a-GaZnO (Ga:Zn = 5:1), O atom (bonded to 1 Ga and 2 Zn; 3.30 Å from the defect) at interstitial H (charge -1; as a hydroxyl; nearest metals Ga at 2.5 Å, Ga at 2.5 Å, Ga at 2.5 Å, Zn at 2.6 Å and Ga at 3.2 Å) by HSE06 on r2SCAN geometries (remark: such values missed their lab check; a learned potential made the glass; metals trap two of the electrons) => ¹⁷O quadrupole coupling C_Q (eQV_zz/h) 5.56 MHz